DFT results

crystal & space group & system & measured & method & remark & result \\
\hline
LaAlO$_3$ & I4/mcm, #140 & +4.5% [110]/[001] shear strain & - & PW91 & doubtful & directionally averaged hole effective mass (harmonic mean) 1.006 m_e \\
SrAl$_2$ZrO$_6$ & R32, #155 & - & - & DFT (PBE) & doubtful & directionally averaged hole effective mass (harmonic mean) 1.956 m_e \\
TiSi$_3$C$_4$ & P3m1, #156 & uniaxial [11$\bar{2}$0] strain of -1.5% & - & GFN1-xTB (tight binding) & - & directionally averaged hole effective mass (harmonic mean) 1.302 m_e; E$_{strained}$ − E$_{unstrained}$ 2.396 meV/atom; uniaxial stress (tension positive) -4.518 GPa \\
Pb$_2$HfTiS$_6$ & Pmm2, #25 & - & - & r2SCAN meta-GGA & doubtful & directionally averaged hole effective mass (harmonic mean) 0.593 m_e \\
MgTa2O6 & P42/mnm & at 12 GPa & - & DFT (PBEsol) & - & directionally averaged hole effective mass (harmonic mean) 1.824 m_e \\
Ruddlesden-Popper Sr$_2$ZrO$_4$ & I4/mmm, #139 & external pressure of 12 GPa & - & DFT (PBE) & doubtful & directionally averaged hole effective mass (harmonic mean) 1.309 m_e \\
Ba$_2$ZrSnO$_6$ & P4/mmm, #123 & (110) in-plane biaxial strain of +3.6% & - & DFT (PBEsol) & - & directionally averaged hole effective mass (harmonic mean) 1.218 m_e; E$_{strained}$ − E$_{unstrained}$ 33.67 meV/atom; direction-averaged in-plane stress σ$_{ip}$ (positive for tension) 9.995 GPa \\
SrGa$_2$As$_2$ & P2$_1$/c, #14 & - & - & DFT (PBE) & - & directionally averaged hole effective mass (harmonic mean) 0.580 m_e \\
Ga$_4$Br$_7$ & R$\bar{3}$m, #166 & - & - & DFT (PBEsol) & - & directionally averaged hole effective mass (harmonic mean) 1.991 m_e \\
LiPC$_2$O$_6$ & R32, #155 & - & - & DFT (PBE) & doubtful & directionally averaged hole effective mass (harmonic mean) 3.364 m_e \\
K3LiCr2O8 & P-3m1 & - & - & r2SCAN meta-GGA & doubtful & directionally averaged hole effective mass (harmonic mean) 2.712 m_e \\
Cd4Pb2S5Te & P3m1 & - & - & DFT (PBE) & - & directionally averaged hole effective mass (harmonic mean) 1.183 m_e \\
LaScO$_3$ & C2/m, #12 & external pressure of 6 GPa & - & DFT-LDA & doubtful & directionally averaged hole effective mass (harmonic mean) 2.485 m_e \\
Ge$_2$Bi$_2$S$_5$ & Cm, #8 & - & - & DFT-LDA & - & directionally averaged hole effective mass (harmonic mean) 0.327 m_e \\
CdZnCl4 & - & sheet & - & DFT (PBE) & doubtful & directionally averaged hole effective mass (harmonic mean) 1.213 m_e \\
CsPbBrCl$_2$ perovskite & P4/mmm, #123 & uniaxial [001] strain of +2.25% & - & DFT (PBEsol) & - & directionally averaged hole effective mass (harmonic mean) 0.173 m_e; E$_{strained}$ − E$_{unstrained}$ 2.676 meV/atom; uniaxial stress (tension positive) 1.040 GPa \\
Zn5Se4Te & Imm2 & - & - & DFT (PBEsol) & - & directionally averaged hole effective mass (harmonic mean) 0.233 m_e \\
SiC & P$\bar{6}$m2, #187 & (0001) in-plane biaxial strain of +2.4% & unstrained SiC (4H, P63mc): hole mass 1 m_e (density-of-states) & r2SCAN+rVV10 & doubtful & directionally averaged hole effective mass (harmonic mean) 0.736 m_e \\
KYF$_4$ & R$\bar{3}$m, #166 & - & - & LDA (VWN) & doubtful & directionally averaged hole effective mass (harmonic mean) 4.101 m_e \\
HfZrO4 & I41/a & +1.2% uniaxial strain along [001] & - & DFT (PBEsol) & doubtful & directionally averaged hole effective mass (harmonic mean) 1.226 m_e \\
ordered Sn$_{0.1}$Si$_{0.4}$Ge$_{0.5}$ & I$\bar{4}$, #82 & uniaxial [001] strain of +0.5% & - & AM05 & - & directionally averaged hole effective mass (harmonic mean) 0.124 m_e \\
Pb$_2$BiTaO$_6$ & I4/m, #87 & - & - & DFT (PBE) & - & directionally averaged hole effective mass (harmonic mean) 0.451 m_e \\
Ga5PAs4 & R3m & +1% biaxial strain in the (0001) plane & - & DFT (PBEsol) & - & directionally averaged hole effective mass (harmonic mean) 0.107 m_e; E$_{strained}$ − E$_{unstrained}$ 2.101 meV/atom; direction-averaged in-plane stress σ$_{ip}$ (positive for tension) 1.618 GPa \\
ScYAl2O6 & P-3m1 & - & - & DFT (PBE) & - & directionally averaged hole effective mass (harmonic mean) 1.195 m_e; modulus of rigidity (Hill average) 91.29 GPa; Hill Young's modulus E$_H$ 234.7 GPa; stiffness matrix element C11 274.6 GPa; stiffness matrix element C12 121.8 GPa \\